β-silicon nitride, O-C pair (ON–CSi), most stable geometry for each charge state | r2SCAN (remark: the supercell may bias an open shell's anisotropy; not checked against measurements) | formation energy sensitivity to equibiaxial tensile strain in the (001) plane for the defect with charge 0, ∂E_form/∂ε 18 meV/% | dE_f/dε for uniaxial stress ∥ [100] (ε > 0 in tension, q = 0, min. over orientations) -73 meV/% | highest slope of formation energy vs. tensile strain among defect orientations, uniaxial stress along [100], charge 0 112 meV/%
polar orthorhombic hafnium oxide in Pca21, Ti substitutional on Hf (TiHf), most stable geometry for each charge state | HSE06 (remark: the supercell may bias an open shell's anisotropy; not checked against measurements) | slope of defect formation energy vs. (001) biaxial tensile strain, charge state -1, Fermi level at VBM 35 meV/% | first derivative of the defect formation energy with respect to tensile strain, [100] uniaxial stress, q = -1, Fermi level pinned at the top of the valence band 24 meV/%
rhombohedral LaAlO3 in R-3c, N on O's site, in its lowest form at each charge | HSE06 (remark: rough, as the host's stress is far from linear; the supercell may bias an open shell's anisotropy; not checked against measurements) | formation energy sensitivity to equibiaxial tensile strain in the (001) plane for the defect with charge 0, ∂E_form/∂ε -52 meV/% | dE_f/dε for uniaxial stress ∥ [100] (ε > 0 in tension, q = 0, min. over orientations) -54 meV/% | highest slope of formation energy vs. tensile strain among defect orientations, uniaxial stress along [100], charge 0 20 meV/%
c-indium oxide, Os substitutional on In (OsIn), most stable geometry for each charge state | HSE06 (remark: the supercell may bias an open shell's anisotropy; not checked against measurements) | min. slope of formation energy vs. (001) biaxial tensile strain across orientational variants of the defect, q = +3, E_F = VBM -20 meV/% | largest (most positive) strain derivative of the formation energy among defect orientations, (001) biaxial tension, charge state +3, Fermi level at the valence band maximum 6 meV/% | strain sensitivity of the defect formation energy under [110] uniaxial tensile stress, signed minimum over orientations (q = +3, Fermi level at VBM) -18 meV/% | max ∂E_form/∂ε for [110] uniaxial stress, tension positive, maximum taken over orientations, charge state q = +3, ε_F = VBM 5 meV/%
alpha-quartz silica, Cd substitutional on Si (CdSi), most stable geometry for each charge state | DD-r2SCAN (remark: the supercell may bias an open shell's anisotropy; not checked against measurements) | slope of defect formation energy vs. (001) biaxial tensile strain, charge state -1, Fermi level at VBM -129 meV/% | strain sensitivity of the defect formation energy under [100] uniaxial tensile stress, signed minimum over orientations (q = -1, Fermi level at VBM) -89 meV/% | max ∂E_form/∂ε for [100] uniaxial stress, tension positive, maximum taken over orientations, charge state q = -1, ε_F = VBM 8 meV/%
sinoite (disilicon dinitride oxide), Co substitutional on Si (CoSi), most stable geometry for each charge state | r2SCAN (remark: the supercell may bias an open shell's anisotropy; not checked against measurements) | slope of defect formation energy vs. (001) biaxial tensile strain, charge state -2, Fermi level at VBM -235 meV/% | first derivative of the defect formation energy with respect to tensile strain, [100] uniaxial stress, q = -2, Fermi level pinned at the top of the valence band -127 meV/%
ordered Hf0.5Zr0.5O2 in Pc, W-F pair (WHf–FO), ordered alloy, lowest-energy configuration for each charge state | HSE06 (remark: the supercell may bias an open shell's anisotropy; not checked against measurements) | slope of defect formation energy vs. (001) biaxial tensile strain, charge state -1, Fermi level at VBM -48 meV/% | first derivative of the defect formation energy with respect to tensile strain, [100] uniaxial stress, q = -1, Fermi level pinned at the top of the valence band 5 meV/%
m-zirconia, Co substitutional on Zr (CoZr), most stable geometry for each charge state | r2SCAN (remark: the supercell may bias an open shell's anisotropy; not checked against measurements) | slope of defect formation energy vs. (001) biaxial tensile strain, charge state -2, Fermi level at VBM -50 meV/% | first derivative of the defect formation energy with respect to tensile strain, [100] uniaxial stress, q = -2, Fermi level pinned at the top of the valence band -84 meV/%
IGZO (InGaZnO4) in P2/m, vacancy-Si pair (VIn–SiGa), cation-ordered structure, lowest-energy configuration for each charge state | HSEsol (remark: the supercell may bias an open shell's anisotropy; not checked against measurements) | slope of defect formation energy vs. (001) biaxial tensile strain, charge state -1, Fermi level at VBM 130 meV/% | first derivative of the defect formation energy with respect to tensile strain, [100] uniaxial stress, q = -1, Fermi level pinned at the top of the valence band 40 meV/%
θ-Al2O3 in C2/m, F on O's site next to a vacancy of O, in its lowest form at each charge | DD-r2SCAN (remark: the supercell may bias an open shell's anisotropy; not checked against measurements) | formation energy sensitivity to equibiaxial tensile strain in the (001) plane for the defect with charge 0, ∂E_form/∂ε 49 meV/% | slope of defect formation energy vs. axial tensile strain, uniaxial stress in the [100] direction, q = 0 -14 meV/%
hexagonal lanthanum oxide in P-3m1, Co substitutional on La (CoLa), most stable geometry for each charge state | HSE06 (remark: the supercell may bias an open shell's anisotropy; not checked against measurements) | slope of defect formation energy vs. (001) biaxial tensile strain, charge state -1, Fermi level at VBM 98 meV/% | strain sensitivity of the defect formation energy under [100] uniaxial tensile stress, signed minimum over orientations (q = -1, Fermi level at VBM) 14 meV/% | max ∂E_form/∂ε for [100] uniaxial stress, tension positive, maximum taken over orientations, charge state q = -1, ε_F = VBM 18 meV/%
bixbyite yttrium oxide, N-F pair (NO–FO), most stable geometry for each charge state | r2SCAN (remark: the pair may not be bound; the supercell may bias an open shell's anisotropy; not checked against measurements) | min. slope of formation energy vs. (001) biaxial tensile strain across orientational variants of the defect, q = +3, E_F = VBM -125 meV/% | largest (most positive) strain derivative of the formation energy among defect orientations, (001) biaxial tension, charge state +3, Fermi level at the valence band maximum 30 meV/% | strain sensitivity of the defect formation energy under [110] uniaxial tensile stress, signed minimum over orientations (q = +3, Fermi level at VBM) -60 meV/% | max ∂E_form/∂ε for [110] uniaxial stress, tension positive, maximum taken over orientations, charge state q = +3, ε_F = VBM 45 meV/%
β-gallium oxide in C2/m, Li substitutional on Ga (LiGa), most stable geometry for each charge state | DD-r2SCAN (remark: the supercell may bias an open shell's anisotropy; not checked against measurements) | formation energy sensitivity to equibiaxial tensile strain in the (001) plane for the defect with charge 0, ∂E_form/∂ε -64 meV/% | slope of defect formation energy vs. axial tensile strain, uniaxial stress in the [100] direction, q = 0 -40 meV/%
diamond cubic silicon, vacancy-Zn pair (VSi–ZnSi), most stable geometry for each charge state | HSE06 (remark: the spin is unsure) | slope of defect formation energy vs. (001) biaxial tensile strain, charge state -2, Fermi level at VBM 91 meV/% | strain sensitivity of the defect formation energy under [110] uniaxial tensile stress, signed minimum over orientations (q = -2, Fermi level at VBM) 11 meV/% | max ∂E_form/∂ε for [110] uniaxial stress, tension positive, maximum taken over orientations, charge state q = -2, ε_F = VBM 74 meV/%
cassiterite (tin dioxide), N-F pair (NO–FO), most stable geometry for each charge state | r2SCAN (remark: the supercell may bias an open shell's anisotropy; not checked against measurements) | slope of defect formation energy vs. (001) biaxial tensile strain, charge state +1, Fermi level at VBM -36 meV/% | first derivative of the defect formation energy with respect to tensile strain, [100] uniaxial stress, q = +1, Fermi level pinned at the top of the valence band -7 meV/%
hafnium silicate (HfSiO4) in I41/amd, vacant Si site (VSi), most stable geometry for each charge state | HSEsol (remark: the supercell may bias an open shell's anisotropy; not checked against measurements) | slope of defect formation energy vs. (001) biaxial tensile strain, charge state -1, Fermi level at VBM -100 meV/% | strain sensitivity of the defect formation energy under [100] uniaxial tensile stress, signed minimum over orientations (q = -1, Fermi level at VBM) -56 meV/% | max ∂E_form/∂ε for [100] uniaxial stress, tension positive, maximum taken over orientations, charge state q = -1, ε_F = VBM -38 meV/%
rutile GeO2 in P42/mnm, Mo on Ge's site, in its lowest form at each charge | r2SCAN (remark: the supercell may bias an open shell's anisotropy; not checked against measurements) | slope of defect formation energy vs. (001) biaxial tensile strain, charge state +1, Fermi level at VBM -55 meV/% | first derivative of the defect formation energy with respect to tensile strain, [100] uniaxial stress, q = +1, Fermi level pinned at the top of the valence band -15 meV/%
MgO in Fm-3m, Zr on Mg's site, in its lowest form at each charge | HSE06 (remark: the supercell may bias an open shell's anisotropy; not checked against measurements) | lowest (most negative or least positive) strain derivative of the formation energy among defect orientations, (001) biaxial tension, q = 0 -162 meV/% | biaxial strain coefficient of the defect formation energy ((001) plane, tensile positive), highest value over all orientations, charge state 0 -115 meV/% | dE_f/dε for uniaxial stress ∥ [110] (ε > 0 in tension, q = 0, min. over orientations) -77 meV/% | highest slope of formation energy vs. tensile strain among defect orientations, uniaxial stress along [110], charge 0 -55 meV/%
anatase titanium dioxide, Ni substitutional on Ti (NiTi), most stable geometry for each charge state | DD-r2SCAN (remark: the supercell may bias an open shell's anisotropy; not checked against measurements) | slope of defect formation energy vs. (001) biaxial tensile strain, charge state -1, Fermi level at VBM -109 meV/% | first derivative of the defect formation energy with respect to tensile strain, [100] uniaxial stress, q = -1, Fermi level pinned at the top of the valence band -44 meV/%